Relaxed structures from a DFT study of interstitial H at the P core of the 30° Shockley partial in GaP (F-43m)

They can include metastable forms and reference structures, such as a clean host or a free molecule. Learned potentials proposed many of the starting structures, and made any amorphous part.

The defect in the dipole's cell (Ga288HP288, charge -1), relaxed in r2SCAN:
577
Lattice="20.6184 -18.908 0.9328 19.5518 18.908 -0.8187 0 0 15.4207" pbc="T T T"
P 12.013 9.042 -0.348
Ga 27.624 9.829 -0.272
P 16.532 5.894 -0.178
Ga 25.441 6.673 -0.195
P 18.739 9.033 -0.157
P 25.412 9.029 -0.198
Ga 14.257 9.821 -0.226
P 14.283 12.187 -0.199
Ga 16.597 3.536 -0.116
Ga 23.287 3.531 -0.093
P 23.223 5.889 -0.145
Ga 18.763 6.673 -0.145
Ga 20.967 9.815 -0.149
P 20.969 12.175 -0.115
Ga 16.525 12.968 -0.125
Ga 23.192 12.96 -0.14
P 23.212 15.319 -0.068
Ga 14.634 0.391 0.046
Ga 21.19 0.385 0.044
P 16.586 15.329 -0.041
Ga 18.825 16.131 -0.013
P 12.481 -0.451 0.116
Ga 25.826 -2.746 0.228
Ga 12.5 -2.817 0.273
P 30.425 -3.449 0.387
Ga 10.322 -6.067 0.46
Ga 30.407 -5.835 0.478
P 10.352 -3.753 0.462
P 8.072 -6.739 0.576
Ga 5.869 -2.791 0.695
Ga 32.694 -2.702 0.826
P 5.904 -0.414 0.833
Ga 3.755 0.423 0.938
P 39.616 -0.408 1.068
Ga 37.422 0.396 1.123
P 32.868 -0.356 1.23
P 4.056 2.773 1.158
Ga 6.332 3.536 1.224
P 6.383 5.903 1.318
Ga 33.164 3.601 1.446
P 33.201 5.949 1.486
Ga 8.638 6.662 1.491
P 9.216 -0.609 1.606
P 10.985 2.695 1.609
P 30.952 2.885 1.611
Ga 28.759 6.73 1.613
P 28.744 9.074 1.636
Ga 10.893 9.859 1.555
Ga 13.213 3.525 1.724
P 13.161 5.89 1.652
P 26.559 5.902 1.725
Ga 15.399 6.676 1.735
P 15.385 9.039 1.715
Ga 24.303 9.814 1.739
P 17.727 2.747 1.835
P 24.405 2.747 1.839
Ga 19.948 3.531 1.846
Ga 26.614 3.54 1.777
P 19.885 5.89 1.79
Ga 22.109 6.672 1.783
P 22.081 9.031 1.774
Ga 17.621 9.82 1.769
P 17.636 12.182 1.804
P 24.298 12.17 1.769
Ga 19.868 12.969 1.824
P 28.887 -0.391 1.882
Ga 24.535 0.388 1.938
P 19.915 15.33 1.904
Ga 22.142 16.131 1.887
P 15.673 -0.403 2.02
P 22.324 -0.403 1.976
Ga 11.314 0.367 1.96
Ga 17.873 0.391 1.983
P 18.004 -16.143 2.124
Ga 20.226 -15.343 2.093
P 20.234 -3.544 2.11
Ga 15.783 -2.762 2.129
Ga 22.457 -2.76 2.11
P 20.292 -12.982 2.167
Ga 15.864 -12.183 2.225
Ga 22.524 -12.194 2.178
P 22.548 -9.832 2.203
Ga 18.088 -9.045 2.206
Ga 24.784 -9.049 2.246
P 18.068 -6.687 2.192
P 24.777 -6.687 2.219
Ga 20.29 -5.902 2.174
P 13.584 -3.57 2.215
P 26.972 -3.535 2.197
Ga 29.204 -2.709 2.238
Ga 30.94 0.627 2.243
P 15.868 -9.828 2.251
Ga 13.618 -5.927 2.261
Ga 27.014 -5.897 2.287
Ga 9.201 -2.896 2.311
P 29.277 -9.863 2.385
Ga 11.424 -9.084 2.374
P 11.414 -6.741 2.401
P 31.532 -6.667 2.44
Ga 6.963 -5.955 2.519
P 6.978 -3.606 2.568
Ga 7.209 0.38 2.643
Ga 33.785 -5.912 2.652
P 33.837 -3.55 2.736
Ga 36.103 -2.779 2.83
P 2.71 -0.407 2.86
Ga 0.52 0.404 2.916
P 36.333 -0.42 3.036
Ga 34.142 0.36 3.131
P 7.504 2.706 3.135
P 34.247 2.75 3.33
P 9.773 5.842 3.446
Ga 32.096 6.727 3.432
Ga 9.787 3.451 3.468
Ga 29.886 3.698 3.55
P 29.857 6.021 3.543
P 12.015 9.045 3.508
Ga 12.012 6.664 3.555
Ga 14.258 9.828 3.631
Ga 27.633 9.841 3.581
P 14.357 2.744 3.693
P 27.726 2.758 3.698
Ga 16.588 3.531 3.742
P 16.53 5.892 3.678
P 23.229 5.892 3.709
Ga 18.761 6.673 3.711
Ga 25.446 6.685 3.658
P 18.742 9.034 3.698
P 25.418 9.042 3.657
Ga 20.971 9.82 3.706
P 14.279 12.196 3.659
P 20.982 12.182 3.739
Ga 16.522 12.971 3.735
Ga 23.208 12.973 3.714
Ga 27.801 0.375 3.826
P 21.073 2.745 3.785
Ga 23.287 3.532 3.761
P 16.578 15.332 3.825
P 23.256 15.335 3.78
Ga 18.819 16.131 3.847
P 18.997 -0.4 3.915
P 25.606 -0.404 3.903
Ga 14.499 0.39 3.91
Ga 21.204 0.387 3.893
P 21.328 -16.137 4.011
Ga 23.57 -15.341 4.025
Ga 19.109 -2.758 4.027
P 12.285 -0.418 3.968
Ga 16.901 -15.35 4.069
P 16.961 -12.985 4.137
P 23.639 -12.979 4.105
Ga 19.183 -12.196 4.103
P 19.199 -9.833 4.13
Ga 21.426 -9.048 4.128
P 21.411 -6.688 4.11
Ga 16.949 -5.904 4.119
Ga 23.642 -5.906 4.132
P 16.896 -3.546 4.061
P 23.587 -3.548 4.06
Ga 12.439 -2.774 4.121
Ga 25.817 -2.755 4.092
Ga 25.884 -12.201 4.169
P 25.915 -9.832 4.185
Ga 14.756 -9.047 4.189
P 14.735 -6.694 4.182
P 28.171 -6.667 4.24
P 30.439 -3.445 4.238
P 12.543 -9.838 4.281
Ga 28.159 -9.046 4.289
Ga 10.273 -5.907 4.312
Ga 30.412 -5.834 4.331
P 10.235 -3.539 4.31
P 8.068 -6.716 4.432
Ga 5.933 -2.776 4.542
P 6.14 -0.412 4.622
Ga 32.729 -2.734 4.67
Ga 3.922 0.397 4.742
Ga 31.007 0.624 4.724
P 39.583 -0.408 4.941
Ga 37.382 0.396 5.007
P 4.086 2.76 5
P 33.055 -0.414 5.077
Ga 6.351 3.524 5.063
P 6.394 5.897 5.159
Ga 33.184 3.608 5.279
P 33.208 5.955 5.336
Ga 8.644 6.66 5.341
P 30.987 2.87 5.427
Ga 10.894 9.86 5.41
P 10.959 2.694 5.468
P 13.156 5.883 5.511
Ga 28.754 6.743 5.493
P 28.741 9.086 5.5
Ga 13.193 3.513 5.586
Ga 26.605 3.546 5.613
P 19.885 5.889 5.645
P 26.555 5.908 5.58
Ga 15.394 6.672 5.59
Ga 22.109 6.672 5.636
P 15.385 9.037 5.568
P 22.081 9.031 5.629
Ga 17.622 9.819 5.623
Ga 24.303 9.817 5.595
P 24.3 12.173 5.629
P 29.063 -0.341 5.728
P 17.724 2.747 5.69
P 24.398 2.748 5.695
Ga 19.946 3.53 5.702
P 17.643 12.18 5.656
Ga 19.875 12.971 5.675
Ga 22.165 16.137 5.73
P 15.65 -0.4 5.841
P 22.302 -0.405 5.842
Ga 17.857 0.389 5.816
Ga 24.503 0.389 5.816
P 19.933 15.332 5.751
Ga 11.112 0.353 5.875
P 17.997 -16.143 5.982
Ga 20.224 -15.344 5.95
P 20.292 -12.982 6.023
Ga 22.524 -12.192 6.033
P 18.065 -6.685 6.049
Ga 20.287 -5.903 6.03
P 20.229 -3.545 5.968
P 26.995 -3.518 6.049
Ga 15.761 -2.758 5.974
Ga 22.451 -2.761 5.968
Ga 15.868 -12.179 6.079
P 15.869 -9.824 6.107
P 22.551 -9.829 6.058
Ga 18.088 -9.042 6.063
Ga 24.788 -9.045 6.101
P 24.785 -6.681 6.073
Ga 13.607 -5.91 6.107
Ga 27.024 -5.885 6.141
P 13.556 -3.554 6.051
Ga 29.233 -2.678 6.086
P 29.28 -9.865 6.239
Ga 11.414 -9.056 6.208
P 11.396 -6.706 6.216
P 31.53 -6.666 6.298
Ga 9.165 -2.771 6.313
Ga 6.962 -5.943 6.383
P 6.974 -3.6 6.449
Ga 33.781 -5.909 6.516
P 33.826 -3.546 6.614
Ga 7.202 0.387 6.617
Ga 36.088 -2.767 6.695
P 2.779 -0.4 6.663
Ga 0.574 0.4 6.735
P 9.254 -0.545 6.875
P 36.266 -0.403 6.928
Ga 34.057 0.419 7.05
P 7.465 2.735 7.006
P 34.235 2.784 7.194
Ga 9.753 3.451 7.317
P 9.768 5.843 7.305
Ga 32.089 6.727 7.28
Ga 29.891 3.594 7.383
P 29.872 5.951 7.387
Ga 12.007 6.664 7.41
P 12.015 9.045 7.363
Ga 27.623 9.845 7.439
P 14.361 2.734 7.548
P 27.708 2.774 7.542
P 16.53 5.893 7.533
Ga 25.44 6.677 7.515
P 25.413 9.035 7.513
Ga 14.259 9.823 7.485
P 14.286 12.189 7.512
Ga 27.878 0.421 7.619
P 21.069 2.743 7.641
Ga 16.584 3.532 7.597
Ga 23.285 3.531 7.618
P 23.223 5.89 7.566
Ga 18.761 6.674 7.566
P 18.741 9.034 7.554
Ga 20.969 9.819 7.561
P 20.977 12.18 7.596
Ga 16.529 12.97 7.585
Ga 23.201 12.971 7.57
P 23.238 15.332 7.644
P 25.665 -0.393 7.729
P 16.593 15.331 7.669
Ga 18.836 16.132 7.694
P 12.38 -0.424 7.8
P 18.967 -0.4 7.768
Ga 14.558 0.377 7.776
Ga 21.179 0.384 7.752
P 21.342 -16.14 7.858
Ga 16.903 -15.346 7.929
Ga 23.584 -15.348 7.867
P 16.88 -3.543 7.911
P 23.596 -3.543 7.911
Ga 19.095 -2.757 7.88
Ga 25.826 -2.746 7.938
P 16.962 -12.982 7.992
P 23.645 -12.984 7.953
Ga 19.184 -12.195 7.959
Ga 25.89 -12.208 8.013
P 19.202 -9.833 7.984
P 25.916 -9.837 8.037
Ga 14.747 -9.045 8.041
Ga 21.429 -9.047 7.982
P 14.721 -6.688 8.032
P 21.416 -6.687 7.962
Ga 16.939 -5.901 7.972
Ga 23.647 -5.903 7.985
Ga 12.447 -2.777 7.99
P 12.528 -9.826 8.124
Ga 28.16 -9.05 8.142
P 28.168 -6.67 8.096
P 30.426 -3.449 8.097
Ga 10.303 -5.982 8.186
Ga 30.408 -5.836 8.189
P 10.282 -3.661 8.178
P 8.07 -6.723 8.289
Ga 5.904 -2.766 8.4
Ga 32.694 -2.702 8.537
P 6.006 -0.393 8.518
Ga 3.833 0.407 8.636
P 39.639 -0.408 8.771
Ga 37.438 0.395 8.829
P 32.867 -0.356 8.94
P 4.065 2.769 8.865
Ga 6.33 3.547 8.917
P 6.384 5.911 9.023
Ga 33.164 3.602 9.152
P 33.201 5.95 9.188
Ga 8.641 6.659 9.198
P 10.958 2.692 9.317
P 30.952 2.886 9.319
Ga 28.758 6.732 9.322
P 28.743 9.077 9.344
Ga 10.893 9.859 9.265
Ga 13.194 3.513 9.434
P 13.154 5.882 9.364
P 26.559 5.902 9.434
Ga 15.393 6.671 9.445
P 15.383 9.036 9.425
Ga 24.299 9.811 9.45
P 17.721 2.745 9.545
P 24.405 2.747 9.548
Ga 26.614 3.54 9.486
P 19.882 5.887 9.501
Ga 22.106 6.67 9.493
P 22.078 9.028 9.485
Ga 17.62 9.819 9.479
P 17.638 12.181 9.514
P 24.291 12.165 9.484
Ga 19.87 12.97 9.532
P 28.886 -0.392 9.591
Ga 24.534 0.388 9.645
Ga 19.943 3.529 9.557
P 19.923 15.332 9.614
Ga 22.153 16.135 9.594
P 15.655 -0.403 9.73
P 22.323 -0.404 9.68
Ga 11.237 0.362 9.687
Ga 17.858 0.389 9.691
P 18.01 -16.144 9.832
Ga 20.235 -15.346 9.8
P 20.232 -3.544 9.814
Ga 15.766 -2.76 9.839
Ga 22.455 -2.76 9.817
P 20.297 -12.984 9.875
Ga 15.863 -12.182 9.932
Ga 22.529 -12.198 9.884
P 22.55 -9.835 9.912
Ga 18.088 -9.044 9.913
P 18.066 -6.686 9.896
P 24.778 -6.689 9.928
Ga 20.289 -5.903 9.881
P 13.561 -3.557 9.919
P 26.973 -3.536 9.907
Ga 29.204 -2.71 9.948
P 15.868 -9.827 9.955
Ga 24.786 -9.052 9.954
Ga 13.609 -5.914 9.971
Ga 27.014 -5.898 9.997
Ga 30.939 0.628 9.951
P 29.279 -9.865 10.097
Ga 11.419 -9.071 10.078
P 11.404 -6.726 10.107
Ga 9.182 -2.923 10.126
P 31.533 -6.667 10.151
Ga 6.954 -5.964 10.235
P 6.96 -3.62 10.296
Ga 33.785 -5.912 10.361
P 33.839 -3.549 10.445
P 9.207 -0.59 10.363
Ga 36.105 -2.779 10.537
Ga 7.103 0.413 10.457
P 2.744 -0.403 10.561
Ga 0.544 0.4 10.619
P 36.336 -0.419 10.738
Ga 34.144 0.361 10.836
P 7.458 2.737 10.858
P 34.248 2.751 11.037
Ga 32.097 6.72 11.135
Ga 9.757 3.435 11.174
P 9.766 5.831 11.163
P 12.012 9.039 11.219
Ga 29.885 3.696 11.258
P 29.857 6.019 11.25
Ga 12.006 6.656 11.265
Ga 14.255 9.824 11.341
Ga 27.632 9.829 11.293
P 14.352 2.732 11.404
P 27.726 2.757 11.407
P 16.526 5.888 11.388
P 23.228 5.889 11.419
Ga 18.758 6.67 11.421
Ga 25.445 6.68 11.368
P 18.739 9.031 11.409
P 25.415 9.036 11.367
Ga 20.967 9.817 11.416
P 14.277 12.193 11.369
Ga 16.52 12.97 11.444
Ga 23.201 12.967 11.426
Ga 27.801 0.374 11.535
P 21.073 2.743 11.493
Ga 16.583 3.527 11.453
Ga 23.287 3.53 11.47
P 20.976 12.178 11.451
P 16.575 15.331 11.533
P 23.243 15.33 11.5
P 19.005 -0.402 11.614
P 25.605 -0.405 11.611
Ga 14.518 0.379 11.646
Ga 21.209 0.386 11.598
Ga 18.816 16.131 11.553
P 21.332 -16.139 11.721
Ga 23.573 -15.343 11.73
Ga 19.111 -2.76 11.732
P 12.308 -0.418 11.728
Ga 16.903 -15.35 11.776
P 16.962 -12.985 11.843
P 23.641 -12.98 11.814
Ga 19.184 -12.196 11.81
P 19.199 -9.834 11.837
Ga 21.427 -9.049 11.836
P 21.411 -6.689 11.817
Ga 16.952 -5.907 11.825
Ga 23.642 -5.908 11.841
P 16.9 -3.55 11.761
P 23.587 -3.549 11.768
Ga 25.816 -2.755 11.801
H 9.424 -0.567 11.772
Ga 25.884 -12.199 11.876
P 25.914 -9.831 11.896
Ga 14.758 -9.051 11.894
P 14.739 -6.698 11.882
P 30.44 -3.445 11.948
Ga 12.451 -2.775 11.851
P 12.546 -9.847 11.976
Ga 28.16 -9.047 11.998
P 28.171 -6.667 11.95
Ga 30.412 -5.834 12.041
P 8.067 -6.73 12.145
Ga 10.288 -5.958 12.056
P 10.262 -3.604 12.085
Ga 5.917 -2.788 12.261
Ga 32.73 -2.734 12.379
P 6.071 -0.415 12.41
Ga 31.007 0.624 12.432
Ga 3.869 0.402 12.5
P 39.582 -0.407 12.639
Ga 37.381 0.396 12.71
P 4.069 2.766 12.721
P 33.056 -0.413 12.784
Ga 6.329 3.545 12.781
P 6.384 5.909 12.879
Ga 33.185 3.606 12.987
P 33.208 5.952 13.043
P 30.987 2.869 13.136
Ga 8.64 6.66 13.052
Ga 10.892 9.86 13.12
P 10.938 2.661 13.196
P 13.146 5.869 13.222
Ga 28.754 6.733 13.203
P 28.743 9.074 13.21
Ga 13.188 3.495 13.294
Ga 26.605 3.542 13.323
P 26.554 5.903 13.29
Ga 15.388 6.663 13.3
Ga 22.109 6.669 13.346
P 15.38 9.029 13.278
P 22.078 9.027 13.34
Ga 17.617 9.813 13.333
Ga 24.3 9.807 13.305
P 24.29 12.162 13.341
P 29.063 -0.341 13.437
P 17.731 2.746 13.397
P 24.398 2.746 13.404
Ga 19.951 3.53 13.41
P 19.886 5.888 13.355
P 17.636 12.175 13.366
Ga 19.867 12.966 13.386
Ga 22.141 16.133 13.443
P 15.701 -0.41 13.548
Ga 17.894 0.39 13.525
Ga 24.504 0.387 13.525
P 19.916 15.327 13.462
P 22.304 -0.406 13.55
P 17.995 -16.142 13.691
Ga 20.222 -15.343 13.658
P 20.291 -12.981 13.731
Ga 22.523 -12.191 13.741
Ga 20.289 -5.904 13.739
P 20.231 -3.546 13.675
Ga 15.789 -2.768 13.685
Ga 22.452 -2.762 13.676
Ga 11.207 0.346 13.716
Ga 15.869 -12.181 13.786
P 15.87 -9.827 13.814
P 22.549 -9.828 13.767
Ga 18.089 -9.045 13.771
Ga 24.786 -9.045 13.812
P 18.067 -6.687 13.756
P 24.784 -6.68 13.784
Ga 13.626 -5.933 13.818
P 13.589 -3.577 13.755
P 26.994 -3.518 13.759
Ga 29.233 -2.678 13.796
Ga 11.429 -9.103 13.918
P 11.427 -6.767 13.928
Ga 27.023 -5.885 13.851
P 29.278 -9.865 13.951
P 31.529 -6.666 14.008
Ga 6.955 -5.972 14.093
Ga 9.169 -2.909 14.087
Ga 33.78 -5.91 14.226
P 6.951 -3.626 14.17
P 33.825 -3.546 14.324
Ga 36.086 -2.767 14.404
P 2.721 -0.404 14.392
Ga 7.075 0.402 14.404
Ga 0.532 0.404 14.451
P 36.264 -0.403 14.633
P 7.456 2.735 14.721
P 9.162 -0.606 14.754
Ga 34.055 0.42 14.758
P 34.233 2.785 14.905
Ga 9.757 3.454 15.043
P 9.763 5.842 15.018
Ga 32.093 6.714 14.994
Ga 29.892 3.59 15.094
P 29.873 5.947 15.099
Ga 12.006 6.661 15.12
Ga 27.877 0.419 15.33
P 14.373 2.738 15.256
P 27.707 2.772 15.253
P 25.664 -0.393 15.44
P 21.072 2.743 15.352
P 18.984 -0.401 15.483
P 21.33 -16.137 15.573
Ga 16.9 -15.345 15.639
Ga 23.57 -15.339 15.584
P 16.895 -3.549 15.625
P 23.595 -3.542 15.622
Ga 19.108 -2.759 15.592
P 16.96 -12.981 15.703
P 23.638 -12.978 15.667
Ga 19.183 -12.194 15.669
Ga 25.884 -12.204 15.733
P 19.201 -9.832 15.695
Ga 21.428 -9.047 15.693
P 14.733 -6.7 15.746
P 21.415 -6.686 15.673
Ga 16.948 -5.907 15.685
Ga 23.646 -5.902 15.696
P 12.536 -9.845 15.843
P 25.913 -9.834 15.751
Ga 14.752 -9.055 15.753
P 28.167 -6.669 15.806
Ga 28.158 -9.048 15.853
